When Ag solute at the Σ5(210)[001] STGB in fcc Ir (most open Ir substitutional site, solute coverage 1/0.83 nm⁻²) is calculated with DFT (r2SCAN) (remark: this method missed its lab check), the dopant or impurity segregation energy, bulk Ir substitutional site as zero (negative if trapped) is -1.04 eV.

When titanium at the coincidence-lattice interface of iridium (111) with the oxygen-terminated (0001) face of α-quartz SiO2 (substituting for Ir 0.2 Å from the interface plane, towards the SiO2, one solute atom per 0.83 nm², matched at 13:4 surface cells, rotated by 13.9°, SiO2 strained by -0.4% and -0.4%) is calculated with DFT (r2SCAN) (remark: not checked against measurements; an idealized interface, with no sites tried inside the SiO2; the partner has distorted; the solute relaxes over 1 Å off that site), the dopant or impurity segregation energy, bulk Ir substitutional site as zero (negative if trapped) is -2.05 eV.